First-principles data

When C40 TaSi2 [P6222] is calculated with DFT-r2SCAN, the density is 9.12 g/cm³, the E_compound − E_competing phases is -99 meV per atom, the cohesive energy is 6.20 eV per atom and the density of states at the Fermi level is 0.31 per eV per atom. Experimentally, TaSi2 (P6222) has a density of 9.1 g/cm³ (C40).
When LaSbO4 [P2_1/c, #14] is calculated with DFT-r2SCAN, the density is 6.52 g/cm³, the E_compound − E_competing phases is -43 meV per atom and the cohesive energy is 5.53 eV per atom.
When CsZn2(BO3)Cl2 [R32, #155] is calculated with DFT-HSE06, the volume per atom is 23.4 Å3/atom.
We ran DFT-r2SCAN on NbNi4(103) surface [Imma, #74] (without spin polarization) and found that its electron work function is 4.61 eV.
We ran NEVPT2 on AgMgInSe3 [I-42d] and found that its ligand-field excitation energy to the ⁴T_1(F) state of cobalt(II) is 0.74 eV and its energy of the ⁴T_1(⁴P) absorption band of Co²⁺ is 2.30 eV.
When BeNi7C32O32 [R3, #146] is calculated with r2SCAN+rVV10, the calculated band gap is 1.38 eV.
When Ti3Al7(510) surface [C2/m, #12] is calculated with DFT-r2SCAN (remark: on (510), next to Ti, at a higher saddle than the lowest, with the bond at 1.07 Å), the transition-state energy ETS for dissociative adsorption of H2 (r²SCAN) is -0.38 eV.
We ran DFT-r2SCAN on the (113) surface of Fe3Al2Si4 [Cmcm] (no spin) and found that its surface energy is 1.92 J/m².
When the (301) surface of Pd4Au5 [I4/mmm] (slab: large) is calculated with DFT-r2SCAN, the H adsorption energy (r2SCAN) is -0.49 eV.
We ran DFT-r2SCAN on Sc2RuRh [Fm-3m, #225] and found that its volume per atom is 16.4 Å3/atom.
We ran DFT-r2SCAN on anti-CdI2-type Ti2O and found that its density is 5.11 g/cm³, its cohesive energy is 6.05 eV per atom and its density of states at the Fermi level is 0.31 per eV per atom. As measured, it has a density of 5 g/cm³ (hexagonal, X-ray density).
We ran DFT-r2SCAN on the (10-14) surface of Ta4C3 [R3m] and found that its surface energy is 2.75 J/m².
When La5Ni6In11 [Cmmm, #65] is calculated with DFT-r2SCAN, the magnetization M is 0.00 μB/atom.
We ran DFT-r2SCAN on Th7Os3 [P6_3mc, #186] and found that its magnetization M is 0.00 μB/atom.
When ZnTeO4 [P21/c] is calculated with DFT-r2SCAN, the magnetization M is 0.00 μB/atom.
When interstitial Na in AgZn3InS5 [P1] is calculated with a hydrogen-like model (on r2SCAN's band mass) (remark: a hydrogen-like estimate), the donor transition level below the conduction band minimum is 0.03 eV and the deepest defect energy level (above the VBM or below the CBM, whichever is closer) is 0.03 eV.